DFT results

According to r2SCAN+rVV10, a Br atom (in Br3Ti; bonded to Ti, and to Ru of the surface; one of 3 alike) of reacted TiBr4 (split into Br3Ti (on Al and Ru) and Br (on Ru)) on clean RuAl(110) surface (coverage 1.00 per nm²) (remark: other products may be lower) has a Br–Ti bond length of 2.51 Å, a Br(adsorbate)-Ru(surface) bond distance of 2.65 Å and a height along the surface normal, measured from the adsorbate-free slab's topmost heavy atom of 2.7 Å.